Computed values

compound  symmetry  case  functional  remark  result
Bi4V2O11  P-1, #2  Zr dopant on a Bi site (Zr_{Bi}) (site 2 of 2), 1/8 substitution  r2SCAN  -  total spin moment per cell 1 μ_B; largest local spin magnetic moment μ_spin 0.633 μ_B
Ca2Al2O5  Ima2  Ag substituting for Ca, 1 in 8  PBEsol+D3(BJ)  -  total spin moment per cell 1 μ_B; largest local spin magnetic moment μ_spin 0.359 μ_B
MgLa2GeO6  R-3  Re substituting for Ge, 1 in 4  TASK  -  total spin moment per cell 3.003 μ_B
Ga3Al5N7P  P3m1, #156  Si dopant on an Al site (Si_{Al}) (site 2 of 5), 1/15 substitution  PBEsol  doubtful  total spin moment per cell 0.440 μ_B; largest local spin magnetic moment μ_spin 0.013 μ_B
antiferrodistortive SrTiO3  -  neutral H interstitial (H_{i}), supercell of 40 atoms  WC  doubtful  total spin moment per cell 0.001 μ_B; largest local spin magnetic moment μ_spin 0.000 μ_B
KMnSbI6  P312, #149  neutral I vacancy (V_{I}), supercell of 27 atoms  LDA  -  total spin moment per cell 16 μ_B; largest local spin magnetic moment μ_spin 4.683 μ_B
Cu2ZnSiSe3Te  Cm, #8  neutral antisite Cu on the Te sublattice (Cu_{Te}), supercell of 32 atoms  r2SCAN  doubtful  total spin moment per cell 0.333 μ_B; largest local spin magnetic moment μ_spin 0.042 μ_B
Rb2K4SbBi  P-6m2, #187  Sr dopant on a Rb site (Sr_{Rb}) (next to 3 Bi and 6 K), 12.5% Sr doping  SCAN  doubtful: the moment doesn't fit the electron count, so bands are partly filled on this k-mesh  total spin moment per cell 0.750 μ_B; largest local spin magnetic moment μ_spin 0.044 μ_B
Sr2SnO4  Cmce, #64  vanadium dopant on a Sn site, 1/4 substitution  PBEsol+SOC  -  total spin moment per cell 0.999 μ_B; largest local spin magnetic moment μ_spin 0.924 μ_B; maximum absolute m_orb over all atomic sites 0.050 μ_B
ordered Rb0.75K0.25H  Pm-3m, #221  neutral H vacancy (V_{H}) (next to 6 Rb), supercell of 32 atoms  WC  -  total spin moment per cell 1 μ_B; largest local spin magnetic moment μ_spin 0.133 μ_B
chalcopyrite-type CuPN2  -  Hf dopant on a Cu site (Hf_{Cu}), 1/10 substitution  LDA  doubtful: the moment doesn't fit the electron count, so bands are partly filled on this k-mesh  total spin moment per cell 1.115 μ_B; largest local spin magnetic moment μ_spin 0.442 μ_B
Ba2LaTaO6  C2/m  Sr substituting for La, 1 in 4  PBEsol  -  total spin moment per cell 0.925 μ_B; largest local spin magnetic moment μ_spin 0.060 μ_B
X1-La2SiO5  -  Bi dopant on a Si site (Bi_{Si}), 1/4 substitution  vdW-DF-C09  -  total spin moment per cell 1 μ_B; largest local spin magnetic moment μ_spin 0.341 μ_B
reidite (ZrSiO4)  -  Mg dopant on a Zr site (Mg_{Zr}), 1/8 substitution  PBEsol  -  total spin moment per cell 1.999 μ_B; largest local spin magnetic moment μ_spin 0.144 μ_B
Rb2NaCuF6  Fm-3m  Au substituting for Cu, 1 in 4  optB86b-vdW  -  total spin moment per cell 4 μ_B; largest local spin magnetic moment μ_spin 1.061 μ_B
Ba2ZnReO6  Fm-3m  Pb substituting for Ba, 1 in 8  r2SCAN+rVV10  -  total spin moment per cell 4 μ_B; largest local spin magnetic moment μ_spin 0.550 μ_B
SrCaNI  P-6m2, #187  neutral I vacancy (V_{I}) (next to 6 Sr), supercell of 32 atoms  DD-r2SCANH  doubtful  total spin moment per cell 0.500 μ_B; largest local spin magnetic moment μ_spin 0.011 μ_B
Sn5Ge7  P3m1, #156  neutral Ge vacancy (V_{Ge}) (site 2 of 7), supercell of 36 atoms  r2SCAN0  doubtful  total spin moment per cell 0.500 μ_B; largest local spin magnetic moment μ_spin 0.080 μ_B
Ga6P5Sb  P3m1, #156  Sn dopant on a Ga site (Sn_{Ga}) (site 2 of 6), 1/24 substitution  BEEF-vdW  doubtful  total spin moment per cell 0.405 μ_B; largest local spin magnetic moment μ_spin 0.039 μ_B
Ba2F2BrI  P4mm, #99  Te dopant on a Br site (Te_{Br}), 1/4 substitution  PBEsol  -  total spin moment per cell 1 μ_B
ZnS  Cm, #8  Ge dopant on a S site (Ge_{S}) (site 4 of 5), 1/20 substitution  r2SCAN  doubtful  total spin moment per cell 0.222 μ_B; largest local spin magnetic moment μ_spin 0.054 μ_B
Ba2TiRuO6  Cmmm, #65  K dopant on a Ba site (K_{Ba}), 1/6 substitution  HISS  -  total spin moment per cell 7 μ_B; largest local spin magnetic moment μ_spin 1.594 μ_B
MgBi2O4  C2/m, #12  As dopant on an O site (As_{O}) (next to 1 Bi and 2 Mg), 1/16 substitution  LDA  -  total spin moment per cell 1 μ_B; largest local spin magnetic moment μ_spin 0.697 μ_B
ilmenite-type ZnGeO3  -  Cu dopant on a Ge site (Cu_{Ge}), 1/8 substitution  GAM  -  total spin moment per cell 0.999 μ_B; largest local spin magnetic moment μ_spin 0.373 μ_B